{"compound": "OH-functionalized amorphous SiO₂ (4.1 groups/nm²)", "system": "reaction (O)2SiHCl* + H2O → (O)2SiH(OH)* + HCl (co-reactant's ligand exchange; following O-H* + SiHCl3 → O-SiHCl2* + HCl and then O-H* + O-SiHCl2* → (O)2SiHCl* + HCl; the grafted Si is bonded to two O of the surface), cell area 1.45 nm²", "method": "transition-state theory on r2SCAN+rVV10", "remark": "this method missed its lab check on barriers; one patch of a glass that a learned potential made; the saddle may be that of another motion", "log10(r/s⁻¹) per free site from the gas at 1 Torr and 100 °C": -3.1, "log10(r/s⁻¹) per free site from the gas at 1 Torr and 200 °C": -2.3, "log10(r/s⁻¹) per free site from the gas at 1 Torr and 300 °C": -1.7, "log10(r/s⁻¹) per free site from the gas at 1 Torr and 400 °C": -1.3, "log10 of the rate constant (s⁻¹) for reaction from the adsorbed state at 100 °C": -0.3, "log10 of the rate constant (s⁻¹) for reaction from the adsorbed state at 200 °C": 1.9}
{"compound": "Ge(110) with a monolayer of H (one on each outermost Ge atom)", "system": "etch step (*Ge)(*GeH)2Ge• + CCl4(g) → (*Ge)(*GeH)2GeCl + CCl3(g) (the dangling bond taking Cl from CCl4), cell area 1.36 nm²", "method": "transition-state theory on HSE06-D3(BJ)//r2SCAN+rVV10", "remark": "this method missed its lab check on barriers; semilocal DFT tends to lower or remove radicals' barriers", "log10(r/s⁻¹) for barrier crossing per vacant site from the gas at 1 Torr and 600 °C": 3.8, "log10 of the rate constant in s⁻¹ for reaction from the adsorbed state at 25 °C": 11.6, "log10 of the rate constant in s⁻¹ for reaction from the adsorbed state at 250 °C": 11.9, "log10 of the rate constant in s⁻¹ for reaction from the adsorbed state at 600 °C": 12.1}
{"compound": "(2×1)-reconstructed Si(100) surface with each dimer atom capped by a single H", "system": "etch step (*Si)2(*SiH)Si(OCH3) + HCl(g) → (*Si)2SiCl(OCH3) + *SiH2 (HCl breaking the Si-Si dimer bond), cell area 1.18 nm²", "method": "transition-state theory on rev-vdW-DF2//r2SCAN+rVV10", "remark": "r2SCAN+rVV10 missed its lab check on barriers", "log10(r/s⁻¹) for barrier crossing per vacant site from the gas at 1 Torr and 25 °C": -10.8, "log10(r/s⁻¹) for barrier crossing per vacant site from the gas at 1 Torr and 250 °C": -4.9, "log10(r/s⁻¹) for barrier crossing per vacant site from the gas at 1 Torr and 600 °C": -1.6, "log10 of the rate constant in s⁻¹ for reaction from the adsorbed state at 25 °C": -6.7, "log10 of the rate constant in s⁻¹ for reaction from the adsorbed state at 250 °C": 1.6, "log10 of the rate constant in s⁻¹ for reaction from the adsorbed state at 600 °C": 6.0}